Relaxed structures from a DFT study of a Si vacancy near the interface of SiO2 on Si0.5Ge0.5(001) strained to Si

They can include metastable forms and reference structures, such as a clean host or a free molecule. Learned potentials proposed many of the starting structures, and made any amorphous part.

A periodic cell (Ge88H12O138Si177, charge +1, net moment 1 μB), relaxed in HSE06:
415
Lattice="10.8886 10.8886 0 -10.8886 10.8886 0 0.5626 0.159 30.5215" pbc="T T T"
O -8.027 8.16 0.153
O 2.868 8.15 0.152
O -2.508 2.66 0.272
O -2.518 13.558 0.276
Si 1.702 7.071 0.595
Si -6.953 9.315 0.641
Si 3.942 9.307 0.635
Si -6.479 15.04 0.629
Si 4.402 15.04 0.629
Si 1.699 17.965 0.597
Si -1.746 9.099 0.748
Si -9.553 12.088 0.71
Si 1.323 12.098 0.705
Si -1.433 3.77 0.848
Si -3.38 7.333 0.778
Si -3.603 12.422 0.772
Si 7.292 12.416 0.767
Si -3.373 18.218 0.781
Si -1.74 19.986 0.751
Si -1.443 14.667 0.855
Si 2.822 5.396 1.879
Ge -5.265 8.219 1.944
Ge 5.63 8.211 1.946
Si 2.817 16.29 1.879
Si -2.569 5.481 2.01
Ge 0.135 8.217 1.962
Si -8.076 10.853 2.038
Si 2.812 10.858 2.012
Ge 5.715 13.668 2.038
Si -2.573 16.372 2.029
Ge 0.137 19.106 1.975
Si -2.599 10.815 2.123
Si 8.294 10.81 2.124
Ge -5.176 13.67 2.051
Ge 0.132 2.614 2.164
Ge 0.122 13.511 2.167
Ge -6.68 6.77 3.316
Ge 4.217 6.759 3.317
Si 1.555 4.063 3.385
Ge -1.171 6.783 3.434
Si -9.399 9.526 3.45
Si 1.491 9.532 3.425
Ge -6.667 12.27 3.379
Ge 4.217 12.269 3.356
Si 1.545 14.963 3.385
Ge -1.168 17.672 3.448
Si -3.872 4.141 3.463
Si -4.007 9.548 3.477
Si 6.89 9.538 3.478
Si -3.875 15.028 3.481
Ge 9.643 12.146 3.555
Ge -1.258 12.155 3.558
Si 2.877 8.164 4.745
Si -2.558 2.754 4.841
Ge 0.186 5.374 4.833
Si -8.013 8.158 4.772
Si -2.589 8.186 4.788
Si -7.996 13.648 4.811
Si 2.888 13.647 4.787
Ge -5.327 16.313 4.84
Ge 5.565 16.322 4.819
Si -2.581 19.073 4.807
Ge 0.15 10.797 4.918
Ge -5.339 10.892 4.88
Ge 5.541 10.889 4.854
Si -2.566 13.642 4.865
Ge 0.188 16.269 4.853
Ge 0.149 21.683 4.939
Si -1.218 4.059 6.241
Ge -3.91 6.812 6.22
Ge 1.578 6.784 6.202
Si -6.728 9.51 6.22
Si 4.159 9.508 6.2
Ge -9.332 12.253 6.234
Ge 1.554 12.254 6.213
Ge 6.982 12.263 6.226
Si 4.197 14.98 6.215
Ge -3.906 17.693 6.232
Ge 1.574 17.671 6.242
Si -1.285 9.483 6.253
Ge -3.906 12.269 6.273
Si -1.217 14.95 6.256
Si -6.687 14.975 6.254
Si -1.279 20.365 6.285
Si -2.574 5.399 7.609
Ge 0.128 8.137 7.589
Ge -5.309 8.207 7.627
Ge 5.57 8.207 7.619
Si -8.035 10.843 7.641
Si 2.85 10.843 7.613
Ge 5.611 13.674 7.6
Si -2.572 16.285 7.633
Ge 0.158 2.735 7.656
Si 2.874 5.423 7.664
Si -2.569 10.85 7.671
Si 8.288 10.86 7.656
Ge 0.166 13.615 7.657
Ge -5.292 13.66 7.67
Si 2.886 16.278 7.67
Ge 0.144 19.039 7.652
Ge 4.215 12.269 8.946
Ge -1.239 6.761 9.022
Si 1.486 9.492 8.974
Si 6.938 9.528 9.046
Ge -6.699 12.247 9.024
Si 6.993 14.973 9.034
Si 1.516 20.4 9.043
Si 1.546 4.068 9.051
Ge 4.211 6.827 9.075
Si -3.935 9.535 9.052
Ge -1.217 12.237 9.093
Ge 9.639 12.235 9.064
Si 1.557 14.917 9.07
Si -3.882 14.977 9.075
Ge -1.239 17.64 9.058
Ge 4.206 17.701 9.061
Ge 0.144 5.38 10.446
Si -2.587 8.158 10.392
Si 2.809 8.235 10.432
Si 8.281 8.167 10.407
Ge 5.515 10.895 10.414
Si -8.002 13.631 10.449
Si 2.912 13.553 10.449
Ge 5.619 16.303 10.448
Ge 0.201 10.806 10.475
Ge -5.319 10.892 10.45
Si -2.559 13.632 10.496
Si 8.3 13.64 10.46
Ge 0.171 16.245 10.46
Ge -5.277 16.317 10.474
Si 2.852 19.091 10.462
Ge 0.144 21.724 10.467
Ge 1.541 6.773 11.84
Si -1.281 9.478 11.796
Si 9.599 9.479 11.806
Si -6.722 9.581 11.846
Si 3.882 9.836 11.793
Ge -9.322 12.234 11.847
Ge 6.92 12.257 11.844
Si 4.209 14.965 11.823
Si -1.234 4.062 11.873
Si 4.225 4.075 11.855
Ge -3.885 6.806 11.865
Ge 6.939 6.875 11.889
Ge 1.92 11.874 11.881
Ge -3.96 12.283 11.89
Si -1.133 14.876 11.895
Ge 1.546 17.655 11.859
Ge 0.18 2.723 13.244
Si 2.917 5.412 13.249
Ge 0.071 8.119 13.195
Ge -5.308 8.249 13.185
Ge 5.387 8.415 13.158
Si -2.64 10.791 13.174
Si 8.228 10.8 13.168
Ge 0.374 13.408 13.233
Ge 0.066 19.005 13.209
Si -2.552 5.41 13.279
Si -8.018 10.889 13.323
Ge 5.574 13.693 13.297
Si -2.529 16.292 13.274
Si 2.932 16.286 13.258
Ge -5.332 13.684 13.367
Ge -1.238 12.111 14.499
Ge 9.613 12.136 14.492
Si 1.46 20.34 14.547
Si 1.596 4.063 14.632
Ge 4.246 6.884 14.606
Si 1.439 9.424 14.58
Si 6.877 9.548 14.626
Si 1.608 14.927 14.627
Ge 4.263 17.751 14.617
Si -3.969 9.535 14.653
Si -3.863 15.037 14.718
Ge -1.251 6.78 14.78
Ge -6.718 12.287 14.823
Si 7.013 15.033 14.775
Ge -1.259 17.671 14.754
Ge 4.345 12.498 15.019
Si 0.075 10.722 15.888
Si -2.494 13.545 15.923
Si 0.046 21.61 15.861
Si 2.792 8.175 15.976
Si 8.39 13.545 15.953
Ge 0.25 16.255 16.05
Si 2.803 19.071 15.965
Ge 0.255 5.376 16.068
Ge -5.061 5.749 16.116
Ge 5.819 5.738 16.079
Si -2.633 8.243 16.083
Si 8.218 8.24 16.057
Si 3.012 2.993 16.216
Ge -5.259 10.883 16.162
Ge 5.626 10.851 16.198
Si 2.985 13.96 16.29
O 1.071 0.879 16.585
O 1.098 11.782 16.609
Si -0.802 3.614 17.235
Si -0.814 14.502 17.221
Si 4.235 4.615 17.324
Si 9.41 9.754 17.34
Si 1.826 6.572 17.394
Si -6.894 9.607 17.357
Si 3.958 9.601 17.383
Si -1.448 9.753 17.376
Si -3.557 12.059 17.39
Si 7.33 12.078 17.422
Si 4.249 15.567 17.408
Si 1.82 17.481 17.37
Si 0.802 2.002 17.721
O 2.292 2.656 17.703
Si 0.788 12.902 17.739
Ge -3.928 7.191 17.804
Ge 6.929 7.184 17.777
O 2.274 13.583 17.753
O 3.075 5.64 17.892
O -2.465 10.939 17.9
O 8.406 10.941 17.902
O 3.068 16.575 17.937
H -7.808 10.57 18.028
H 3.06 10.578 18.053
H -1.251 4.023 18.575
O -5.843 14.884 18.587
H -1.263 14.926 18.556
O 1.106 7.199 18.705
O -0.896 8.946 18.689
O -4.06 12.925 18.673
O 6.797 12.929 18.699
O 5.031 14.913 18.666
O 1.071 18.11 18.662
O -0.936 19.834 18.654
Si -5.551 8.563 18.908
Si 5.333 8.558 18.911
O 0.318 1.23 19.051
O 0.311 12.12 19.064
O -3.325 4.479 19.443
Si -4.557 14.301 19.36
Si 6.332 14.31 19.405
O -3.333 15.371 19.422
Si -0.271 18.569 19.423
O -1.279 6.415 19.49
Si -0.241 7.67 19.452
O -1.298 17.307 19.47
Si -2.854 6.026 19.687
O -4.952 9.855 19.738
O 5.928 9.857 19.736
Si -2.875 16.919 19.661
O -6.127 7.537 20.053
O 4.762 7.536 20.06
Si 0.043 1.26 20.64
Si 0.041 12.145 20.654
O -5.049 13.989 20.846
O 0.185 8.158 20.927
O 5.859 13.985 20.892
O 0.164 19.061 20.895
O -1.544 12.087 21.024
O 9.346 12.09 21.01
O 0.681 2.631 21.168
Si -5.24 10.415 21.238
Si 5.65 10.415 21.239
O -10.174 10.8 21.247
O 0.686 13.511 21.182
O -3.144 17.225 21.241
O -3.123 6.325 21.267
O 0.714 10.794 21.255
O -6.234 11.68 21.29
O 4.655 11.68 21.3
O -7.623 13.867 21.514
O 3.272 13.866 21.525
Si -6.31 7.678 21.663
Si 4.58 7.679 21.67
Si -6.167 13.237 21.728
O -3.836 10.898 21.843
O 7.056 10.903 21.832
Si 4.723 13.232 21.754
O 1.608 4.983 21.912
Si 0.06 9.452 21.888
O 1.609 15.866 21.919
Si 0.058 20.345 21.872
O 3.058 7.281 22.02
O 3.057 18.162 22.014
Si 1.794 3.365 22.07
O -5.942 9.206 22.064
O 4.953 9.208 22.069
O -1.524 9.715 22.117
O 9.369 9.727 22.125
Si -2.283 11.142 22.126
Si 8.608 11.153 22.12
Si 1.798 14.248 22.081
O -5.343 6.688 22.481
O 5.546 6.691 22.493
Si -3.854 6.115 22.705
Si -3.85 17.007 22.689
Si 2.34 6.087 22.84
Si 2.344 16.972 22.842
O -3.886 15.448 23.137
O -3.898 4.557 23.157
O -5.655 13.425 23.25
O 0.788 9.175 23.289
O 5.225 13.414 23.28
O 0.798 20.05 23.264
O 1.528 2.834 23.566
O 3.479 5.26 23.632
O -2.138 11.823 23.571
O 8.743 11.848 23.561
O 1.536 13.719 23.578
O 3.484 16.146 23.634
O 1.341 6.707 23.936
O -3.161 6.962 23.895
O 1.347 17.593 23.94
O -3.136 17.849 23.871
Si -4.668 14.391 24.095
Si 6.214 14.387 24.117
H 1.974 3.236 24.315
H 1.97 14.133 24.328
Si 0.673 8.077 24.464
Si 0.683 18.97 24.454
O -0.858 7.765 24.776
O -0.847 18.666 24.781
O -3.667 13.449 24.936
Si -2.787 12.095 25.015
Si 8.104 12.097 25.013
O 7.221 13.45 24.957
Si 3.932 5.114 25.163
Si -2.287 7.228 25.229
O -5.54 15.241 25.159
O 5.34 15.237 25.179
Si 3.927 16.005 25.169
Si -2.278 18.117 25.216
O 7.201 10.806 25.437
O -3.693 10.812 25.453
O 2.76 4.198 25.816
O 4.063 6.561 25.847
O 1.38 8.633 25.784
O 2.747 15.101 25.823
O 4.062 17.455 25.845
O 1.399 19.54 25.764
O -2.132 5.827 26.039
O -1.558 12.339 26.032
O 9.335 12.331 26.03
O -2.124 16.715 26.027
O -2.922 8.374 26.188
O 7.961 8.368 26.173
O -5.438 8.826 26.218
O 5.448 8.826 26.216
Si -4 9.557 26.438
Si 6.889 9.555 26.426
H -8.037 10.622 26.391
H 2.838 10.612 26.38
O 0.787 2.667 26.67
O 0.784 13.559 26.675
Si -6.329 7.662 26.927
Si 4.558 7.661 26.926
Si -8.723 9.447 26.939
Si 2.158 9.442 26.943
Si 2.057 3.554 27.119
Si 2.055 14.444 27.126
Si -0.708 2.229 27.151
Si -0.712 13.122 27.153
O -1.492 3.614 27.494
Si -1.886 5.191 27.507
O -1.494 14.507 27.495
Si -1.882 16.086 27.498
O -7.623 8.403 27.556
O 3.264 8.402 27.555
O -7.732 13.515 27.845
O 3.159 13.511 27.836
O -3.979 10.17 27.944
O 6.917 10.175 27.929
O 5.329 15.048 27.932
O -5.559 15.053 27.926
O -5.459 6.84 28.029
O 5.428 6.844 28.032
O 1.639 4.762 28.092
O 1.102 9.946 28.064
O 1.642 15.641 28.115
O 1.1 20.831 28.054
O -0.674 6.032 28.209
O -0.668 16.926 28.196
O -3.255 5.362 28.34
O -5.478 12.358 28.277
O 5.409 12.354 28.287
O -3.253 16.262 28.328
O -0.524 12.066 28.375
O 10.37 12.065 28.376
Si -6.287 13.73 28.528
Si 4.598 13.727 28.531
Si -4.835 16.349 28.6
Si 6.051 16.346 28.603
Si -4.718 11.128 29.015
Si 6.179 11.121 29.011
Si 0.608 5.524 29.065
Si 0.138 10.755 29.076
Si 11.034 10.753 29.075
Si 0.604 16.419 29.069
O -0.97 9.738 29.693
O 9.927 9.737 29.697
O 1.441 6.702 29.792
O -5.786 10.238 29.847
O 5.119 10.217 29.838
O 1.436 17.601 29.793
H -3.113 7.249 29.872
H -3.098 18.125 29.876
O -3.625 11.801 29.989
O 7.273 11.79 29.985
O 0.038 4.471 30.136
O -6.456 14.05 30.107
O 4.416 14.052 30.108
O 0.018 15.38 30.143
H 2.513 2.228 30.235
H 2.484 13.133 30.225
O -5.098 16.275 30.206
O 5.781 16.278 30.207
O -9.921 11.201 30.388
O 0.951 11.206 30.394

A periodic cell (Ge88H12O138Si177), relaxed in HSE06:
415
Lattice="10.8886 10.8886 0 -10.8886 10.8886 0 0.5626 0.159 30.5215" pbc="T T T"
O 2.868 8.152 0.149
O -8.026 8.161 0.152
O -2.509 2.662 0.269
O -2.519 13.559 0.276
Si 1.702 7.072 0.594
Si -6.953 9.316 0.643
Si 3.943 9.308 0.634
Si -6.479 15.037 0.627
Si 4.405 15.04 0.637
Si 1.702 17.967 0.603
Si -1.744 9.1 0.749
Si -9.55 12.087 0.708
Si 1.326 12.099 0.707
Si -1.436 3.772 0.849
Si -3.381 7.336 0.777
Si -3.604 12.422 0.776
Si 7.293 12.417 0.77
Si -3.371 18.22 0.78
Si -1.737 19.987 0.754
Si -1.443 14.665 0.857
Si 2.821 5.395 1.875
Ge -5.265 8.222 1.944
Ge 5.631 8.212 1.944
Si 2.819 16.292 1.883
Si -2.571 5.483 2.01
Ge 0.135 8.217 1.963
Si -8.076 10.854 2.038
Si 2.815 10.859 2.012
Ge 5.718 13.668 2.044
Si -2.571 16.373 2.027
Ge 0.141 19.11 1.978
Si -2.599 10.815 2.124
Si 8.298 10.813 2.124
Ge -5.179 13.668 2.053
Ge 0.133 2.613 2.158
Ge 0.122 13.511 2.168
Ge -6.679 6.775 3.32
Ge 4.217 6.759 3.313
Si 1.553 4.062 3.381
Ge -1.172 6.782 3.434
Si 1.491 9.534 3.424
Ge -6.672 12.269 3.383
Ge 4.218 12.27 3.359
Si 1.545 14.965 3.385
Ge -1.168 17.676 3.446
Si -3.87 4.145 3.466
Si -9.396 9.533 3.454
Si -4.009 9.549 3.477
Si 6.892 9.541 3.477
Si -3.877 15.03 3.476
Ge 9.646 12.149 3.556
Ge -1.259 12.155 3.559
Si 2.878 8.164 4.74
Si -2.554 2.758 4.842
Ge -5.321 5.439 4.821
Ge 0.185 5.37 4.831
Si -8.01 8.164 4.776
Si -2.593 8.185 4.787
Si -8.002 13.648 4.813
Si 2.889 13.65 4.786
Ge -5.327 16.314 4.838
Si -2.579 19.077 4.805
Ge 0.15 10.798 4.916
Ge -5.344 10.89 4.882
Ge 5.544 10.891 4.854
Si -2.57 13.644 4.861
Ge 0.189 16.274 4.851
Ge 0.152 21.691 4.944
Si -1.218 4.062 6.247
Ge -3.91 6.814 6.228
Ge 1.578 6.782 6.194
Si -6.724 9.509 6.233
Si -1.289 9.483 6.247
Si 4.16 9.509 6.194
Ge -9.339 12.262 6.25
Ge 1.553 12.257 6.209
Ge 6.985 12.267 6.224
Si -1.222 14.955 6.247
Si 4.198 14.985 6.213
Ge -3.905 17.696 6.226
Ge 1.574 17.679 6.241
Ge -3.913 12.271 6.268
Si -6.689 14.974 6.25
Si -1.277 20.37 6.285
Si -2.574 5.4 7.619
Ge 0.125 8.134 7.576
Ge -5.304 8.203 7.647
Ge 5.573 8.209 7.61
Si -8.036 10.847 7.647
Si 2.851 10.845 7.604
Ge 0.161 13.623 7.643
Ge 5.614 13.679 7.595
Si -2.573 16.288 7.628
Ge 0.148 2.745 7.679
Si 2.873 5.422 7.657
Si -2.577 10.852 7.66
Si 8.29 10.865 7.655
Ge -5.294 13.663 7.67
Si 2.888 16.288 7.664
Ge 0.142 19.043 7.654
Ge 4.219 12.273 8.934
Ge -1.235 6.767 9.025
Si 1.48 9.489 8.953
Si 6.938 9.533 9.037
Ge -6.698 12.25 9.029
Si 6.989 14.973 9.042
Si 1.513 20.404 9.048
Si 1.544 4.086 9.065
Ge 4.212 6.825 9.057
Si -3.921 9.537 9.064
Ge -1.23 12.244 9.068
Ge 9.621 12.243 9.085
Si 1.553 14.929 9.05
Si -3.883 14.983 9.073
Ge -1.243 17.643 9.058
Ge 4.209 17.689 9.079
Si -2.564 8.164 10.411
Si 2.817 8.237 10.401
Si 8.277 8.172 10.402
Ge 0.19 10.82 10.43
Ge 5.524 10.9 10.401
Si 2.91 13.572 10.415
Si 2.884 2.748 10.452
Ge 0.147 5.404 10.469
Ge -5.316 10.893 10.454
Si -2.557 13.636 10.488
Si 8.271 13.64 10.492
Ge 0.171 16.248 10.454
Ge -5.278 16.325 10.468
Ge 5.616 16.282 10.474
Si 2.85 19.091 10.465
Ge 0.138 21.728 10.472
Si 3.854 9.863 11.748
Si -1.24 9.493 11.804
Si 9.586 9.488 11.808
Si -6.72 9.579 11.848
Ge 1.918 11.875 11.805
Si 4.211 14.92 11.846
Si -1.241 4.075 11.876
Si 4.225 4.084 11.852
Ge -3.877 6.806 11.865
Ge 1.553 6.815 11.852
Ge 6.925 6.891 11.888
Ge -9.327 12.24 11.851
Ge -3.952 12.285 11.889
Ge 6.862 12.271 11.885
Si -1.124 14.87 11.89
Ge 1.547 17.652 11.86
Ge 5.366 8.447 13.146
Ge 0.169 2.727 13.245
Si 2.923 5.429 13.246
Ge -5.306 8.245 13.186
Ge 0.219 8.273 13.245
Si -2.622 10.797 13.17
Si 8.201 10.8 13.17
Ge 0.403 13.4 13.213
Si 2.929 16.271 13.25
Ge 0.063 19.011 13.198
Si -2.546 5.423 13.29
Si -8.02 10.89 13.321
Si -2.529 16.297 13.256
Ge 5.408 13.557 13.403
Ge -5.332 13.687 13.36
Ge -1.209 12.11 14.491
Ge 9.595 12.138 14.487
Si 1.458 20.339 14.545
Si 1.595 4.075 14.621
Ge 4.247 6.905 14.607
Si -3.959 9.536 14.643
Si 6.844 9.562 14.644
Si 1.682 9.667 14.601
Si 1.638 14.896 14.636
Ge 4.266 17.735 14.61
Ge -1.191 6.846 14.748
Si -3.859 15.039 14.704
Si 6.963 14.994 14.729
Ge -1.26 17.673 14.737
Ge -6.719 12.29 14.821
Ge 3.902 12.094 14.906
Si 10.925 10.724 15.849
Si 0.107 10.73 15.901
Si -2.484 13.546 15.901
Si 8.357 13.545 15.94
Si 2.815 8.201 15.999
Si 8.208 8.236 16.036
Ge 0.257 16.251 16.007
Si 2.807 19.061 15.954
Ge 0.255 5.392 16.054
Ge -5.076 5.705 16.108
Ge 5.825 5.742 16.066
Si -2.63 8.236 16.075
Si 3.005 3.003 16.206
Ge -5.252 10.882 16.153
Ge 5.579 10.887 16.195
Si 2.998 13.854 16.294
O 1.058 0.882 16.582
O 1.044 11.815 16.683
Si -0.825 3.627 17.2
Si -0.836 14.541 17.204
Si 4.236 4.623 17.31
Si -6.888 9.599 17.345
Si 9.396 9.751 17.32
Si 1.823 17.457 17.344
Si 1.825 6.584 17.383
Si 4.001 9.579 17.43
Si -1.444 9.744 17.357
Si -3.545 12.063 17.373
Si 7.296 12.069 17.406
Si 4.231 15.496 17.374
Si 0.782 2.02 17.701
O 2.274 2.669 17.689
Ge -3.937 7.166 17.778
Ge 6.941 7.176 17.771
Si 0.752 12.96 17.782
O 2.24 13.619 17.784
O 3.081 5.655 17.877
O -2.444 10.949 17.879
O 8.389 10.935 17.878
O 3.063 16.535 17.891
H -7.8 10.563 18.019
H 3.076 10.538 18.096
H -1.262 4.041 18.544
H -1.316 14.999 18.514
O -5.843 14.885 18.574
O 1.07 18.084 18.642
O -0.934 19.826 18.629
O 1.103 7.193 18.705
O -0.899 8.945 18.682
O -4.053 12.927 18.659
O 6.803 12.92 18.706
O 5.029 14.904 18.66
Si 5.366 8.54 18.939
Si -5.542 8.552 18.895
O 0.298 1.259 19.041
O 0.263 12.186 19.107
Si -4.559 14.3 19.347
Si -0.247 7.667 19.442
Si 6.326 14.301 19.398
O -3.339 15.369 19.437
Si -0.265 18.563 19.399
O -3.329 4.471 19.453
O -1.285 6.412 19.487
O -1.297 17.308 19.485
Si -2.862 6.021 19.672
O -4.948 9.842 19.741
Si -2.875 16.919 19.659
O 5.977 9.828 19.776
O -6.123 7.528 20.044
O 4.808 7.512 20.096
Si 0.033 1.271 20.629
Si 0.003 12.157 20.69
O -5.058 13.981 20.832
O 0.175 8.154 20.922
O 5.842 13.982 20.887
O 0.183 19.068 20.866
O 9.338 12.095 21.014
O -1.583 12.085 21.051
O 0.671 2.636 21.173
Si -5.256 10.404 21.234
O -10.179 10.809 21.228
O -3.152 17.226 21.242
O -3.131 6.33 21.255
Si 5.663 10.406 21.26
O 0.681 10.796 21.261
O -6.245 11.675 21.28
O 4.659 11.667 21.3
O 0.644 13.505 21.265
O 3.259 2.973 21.517
O 3.252 13.838 21.533
Si -6.316 7.669 21.65
Si 4.598 7.674 21.696
Si -6.172 13.231 21.718
Si 4.715 13.221 21.748
Si 0.061 20.345 21.844
O 1.608 4.987 21.906
Si 0.038 9.445 21.882
O -3.864 10.882 21.872
O 7.054 10.912 21.879
O 3.069 7.281 22.03
O 1.603 15.849 21.951
O 3.054 18.142 22.001
Si 1.788 3.367 22.067
O -5.972 9.202 22.056
O 4.957 9.206 22.095
O -1.547 9.697 22.118
O 9.369 9.718 22.097
Si -2.309 11.123 22.142
Si 8.615 11.148 22.123
Si 1.793 14.233 22.119
O -5.344 6.695 22.483
O 5.553 6.694 22.54
Si -3.856 6.116 22.692
Si -3.839 17.005 22.696
Si 2.34 6.087 22.837
Si 2.347 16.965 22.85
O -3.902 4.557 23.145
O -3.879 15.444 23.142
O -5.653 13.419 23.239
O 0.795 20.051 23.24
O 0.769 9.17 23.284
O 5.217 13.413 23.275
O 1.52 2.846 23.568
O 3.472 5.251 23.63
O -2.144 11.795 23.59
O 8.783 11.822 23.572
O 1.568 13.712 23.625
O 3.493 16.146 23.643
O 1.339 6.706 23.934
O -3.152 6.955 23.884
O 1.362 17.604 23.949
O -3.105 17.842 23.871
Si -4.669 14.384 24.089
Si 6.216 14.382 24.103
H 1.971 3.251 24.313
H 2.019 14.132 24.362
Si 0.696 18.987 24.444
Si 0.67 8.075 24.46
O -0.856 7.759 24.794
O -0.828 18.681 24.799
O -3.671 13.443 24.936
O 7.232 13.441 24.929
Si -2.792 12.09 25.027
Si 8.116 12.09 25.008
Si 3.933 5.112 25.158
Si -2.291 7.221 25.226
O -5.545 15.231 25.155
O 5.351 15.227 25.179
Si 3.942 15.999 25.175
Si -2.26 18.12 25.219
O 7.206 10.805 25.436
O -3.701 10.813 25.473
O 1.425 19.58 25.736
O 2.757 4.207 25.821
O 4.071 6.561 25.839
O 1.386 8.637 25.773
O 2.762 15.098 25.834
O 4.077 17.448 25.853
O -2.14 5.819 26.038
O -1.562 12.343 26.041
O 9.334 12.332 26.039
O -2.107 16.719 26.03
O -2.934 8.365 26.184
O 7.967 8.367 26.174
O -5.446 8.829 26.235
O 5.454 8.825 26.216
Si -4.004 9.552 26.45
Si 6.895 9.555 26.426
H -8.005 10.632 26.431
H 2.844 10.613 26.381
O 0.788 2.668 26.676
O 0.788 13.562 26.681
Si -6.331 7.657 26.938
Si 4.562 7.659 26.921
Si 2.161 9.441 26.938
Si -8.713 9.455 26.942
Si 2.061 3.554 27.122
Si 2.059 14.445 27.133
Si -0.707 2.23 27.157
Si -0.709 13.124 27.158
O -1.492 3.614 27.499
Si -1.885 5.191 27.506
O 3.266 8.399 27.548
O -1.489 14.51 27.501
Si -1.876 16.089 27.502
O -7.635 8.388 27.559
O -7.724 13.512 27.836
O 3.161 13.51 27.846
O 6.92 10.176 27.928
O -5.551 15.049 27.922
O 5.332 15.049 27.937
O -5.459 6.841 28.042
O 5.427 6.84 28.028
O -3.973 10.158 27.957
O 1.094 20.828 28.047
O 1.646 4.755 28.105
O 1.102 9.944 28.057
O 1.645 15.645 28.117
O -0.667 6.032 28.197
O -0.664 16.929 28.204
O -3.252 5.365 28.345
O -5.471 12.354 28.272
O 5.412 12.356 28.289
O -3.251 16.265 28.325
O -0.519 12.067 28.378
O 10.373 12.065 28.38
Si -6.281 13.727 28.523
Si 4.602 13.727 28.538
Si -4.833 16.348 28.598
Si 6.054 16.346 28.612
Si -4.716 11.126 29.019
Si 6.181 11.121 29.012
Si 0.609 5.526 29.065
Si 0.144 10.754 29.076
Si 11.036 10.75 29.074
Si 0.608 16.419 29.075
O -0.966 9.739 29.693
O 9.929 9.737 29.697
O 1.44 6.707 29.788
O -5.791 10.24 29.846
O 5.119 10.216 29.835
O 1.437 17.6 29.8
H -3.114 7.257 29.871
H -3.094 18.129 29.873
O -3.625 11.801 29.991
O 7.275 11.789 29.986
O 0.029 4.479 30.134
O -6.454 14.048 30.101
O 4.421 14.052 30.114
O 0.02 15.373 30.141
H 2.521 2.225 30.234
H 2.484 13.138 30.228
O -5.096 16.272 30.202
O 5.787 16.275 30.214
O -9.91 11.195 30.382
O 0.963 11.203 30.389
